Crystal & Case & Functional & Remark & Log10 of the high-pressure rate constant in s⁻¹ (200 °C) & Log10 of the high-pressure rate constant in s⁻¹ (300 °C) & Log10 of the high-pressure rate constant in s⁻¹ (400 °C) \\
\hline
gas-phase reaction Ta(O)Et3 → Ta(O)HEt2 + C2H4 & - & transition-state theory on ωB97M(2)//ωB97M-V & not checked against measurements; the saddle lies below the separated products & -1.8 & 0.6 & 2.3 \\
gas-phase reaction Te(OEt)2 → Te(OH)(OEt) + C2H4 & - & transition-state theory on r²SCAN-D4//PBE0-D3(BJ) & not checked against measurements & -10.1 & -5.8 & -2.7 \\
the gas-phase reaction TeH(OEt) → TeH(OH) + C2H4 & - & transition-state theory on ωB97M(2)//PBE0-D3(BJ) & not checked against measurements & -14.5 & -9.6 & -6.1 \\
gas-phase reaction PH2(nPr) → PH3 + propene & - & transition-state theory on CCSD(T)//PBE0-D3(BJ) & not checked against measurements & -18.5 & -12.9 & -8.9 \\
gas-phase reaction Zn(nPr)2 → ZnH(nPr) + propene & - & transition-state theory on r²SCAN-D4//PBE0-D3(BJ) & not checked against measurements & -4.7 & -1.5 & 0.7 \\
gas-phase reaction GaEt → GaH + C2H4 & - & transition-state theory on CCSD(T)//PBE0-D3(BJ) & not checked against measurements; the saddle lies below the separated products & 1.7 & 3.6 & 5.0 \\
gas-phase reaction GaH2(tBu) → GaH3 + Me2C=CH2 & - & transition-state theory on ωB97M(2)//PBE0-D3(BJ) & not checked against measurements & -3.5 & -0.8 & 1.2 \\
gas-phase reaction GaH2(OEt) → GaH + EtOH & - & transition-state theory on PBE0-D3(BJ) & not checked against measurements & -11.4 & -7.0 & -4.0 \\
the gas-phase reaction Ge(iBu)4 → GeH(iBu)3 + Me2C=CH2 & - & transition-state theory on ωB97M-V//PBE0-D3(BJ) & not checked against measurements & -25.4 & -18.4 & -13.6 \\
gas-phase reaction PH2(OMe) → PH3 + HCHO & - & transition-state theory on ωB97M-V//PBE0-D3(BJ) & not checked against measurements & -22.5 & -16.3 & -11.9 \\
the gas-phase reaction Ti(NHMe)(OMe)3 → TiH(OMe)3 + HN=CH2 & - & transition-state theory on ωB97M-V//PBE0-D3(BJ) & not checked against measurements; the saddle lies below the separated products & -8.8 & -5.1 & -2.4 \\
the gas-phase reaction ZnHF → Zn + HF & - & transition-state theory on ωB97M(2)//PBE0-D3(BJ) & not checked against measurements & -17.6 & -12.1 & -8.2 \\
gas-phase reaction Ag(OMe) → AgH + HCHO & - & transition-state theory on r²SCAN-D4//PBE0-D3(BJ) & not checked against measurements & 0.8 & 3.0 & 4.6 \\
gas-phase reaction Ti(iBu)(NMe2)3 → TiH(NMe2)3 + Me2C=CH2 & - & transition-state theory on ωB97M(2)//PBE0-D3(BJ) & not checked against measurements & -2.4 & 0.3 & 2.2 \\
the gas-phase reaction TaCl4(OMe) → TaHCl4 + HCHO & - & transition-state theory on r²SCAN-D4//PBE0-D3(BJ) & not checked against measurements; the saddle lies below the separated products & -11.8 & -7.4 & -4.3 \\
gas-phase reaction SiH3(NHtBu) → SiH3(NH2) + Me2C=CH2 & - & transition-state theory on ωB97M-V//PBE0-D3(BJ) & not checked against measurements & -19.1 & -13.3 & -9.2 \\
the gas-phase reaction SiH3(CH2SiMe3) → SiH2 + SiMe4 & - & transition-state theory on PBE0-D3(BJ) & not checked against measurements & -17.6 & -12.2 & -8.4 \\
gas-phase reaction ZnMe(iPr) → ZnHMe + propene & - & transition-state theory on PBE0-D3(BJ) & not checked against measurements & -7.6 & -3.9 & -1.3 \\
gas-phase reaction As(NEt2)3 → AsH(NEt2)2 + EtN=CHMe & - & transition-state theory on ωB97M-V//PBE0-D3(BJ) & not checked against measurements & -21.2 & -15.1 & -10.9 \\
the gas-phase reaction Si(nBu)(NMe2)3 → SiH(NMe2)3 + C4H8 & C4H8: 1-butene & transition-state theory on r²SCAN-D4//PBE0-D3(BJ) & not checked against measurements & -23.4 & -17.1 & -12.6 \\
the gas-phase reaction AlH3(NEtMe2) → AlH(NEtMe2) + H2 & - & transition-state theory on CCSD(T)//PBE0-D3(BJ) & not checked against measurements & -16.7 & -11.4 & -7.7 \\
gas-phase reaction RhHF2 → RhF + HF & - & transition-state theory on PBE0-D3(BJ) & not checked against measurements; the saddle lies below the separated products; spin-orbit coupling is treated only roughly & 4.6 & 6.2 & 7.2 \\
gas-phase reaction Ge(OMe)4 → GeH(OMe)3 + HCHO & - & transition-state theory on CCSD(T)//PBE0-D3(BJ) & not checked against measurements & -17.6 & -12.1 & -8.2 \\
gas-phase reaction GaMe2(NHiPr) → GaMe2(NH2) + propene & - & transition-state theory on r²SCAN-D4//PBE0-D3(BJ) & not checked against measurements & -18.0 & -12.5 & -8.6 \\
gas-phase reaction SnCl3(NEt2) → SnCl3(NHEt) + C2H4 & - & transition-state theory on PBE0-D3(BJ) & not checked against measurements & -15.2 & -10.2 & -6.6 \\
gas-phase reaction In(NEtMe) → InH + MeN=CHMe & - & transition-state theory on r²SCAN-D4//PBE0-D3(BJ) & not checked against measurements; the saddle lies below the separated products & 1.5 & 3.6 & 5.2 \\
gas-phase reaction AlH2Et → AlH3 + C2H4 & - & transition-state theory on ωB97M-V//PBE0-D3(BJ) & not checked against measurements; the saddle lies below the separated products & -1.2 & 1.2 & 2.9 \\
gas-phase reaction Cu(OtBu) → Cu(OH) + Me2C=CH2 & - & transition-state theory on PBE0-D3(BJ) & not checked against measurements & -10.1 & -6.0 & -3.1 \\
gas-phase reaction SeH(OiPr) → Se + iPrOH & - & transition-state theory on r²SCAN-D4//PBE0-D3(BJ) & not checked against measurements; the products need a change of spin & -4.1 & -1.0 & 1.1 \\
the gas-phase reaction GeH3(NiPr2) → GeH2 + HNiPr2 & - & transition-state theory on r²SCAN-D4//PBE0-D3(BJ) & not checked against measurements & -8.3 & -4.5 & -1.9 \\
gas-phase reaction BH2(OtBu) → BH + tBuOH & - & transition-state theory on r²SCAN-D4//PBE0-D3(BJ) & not checked against measurements; the saddle lies below the separated products; the program warned about an electronic state & -38.9 & -29.0 & -22.1 \\
gas-phase reaction ZnEtCl → ZnHCl + C2H4 & - & transition-state theory on CCSD(T)//PBE0-D3(BJ) & not checked against measurements & -11.3 & -7.0 & -4.0 \\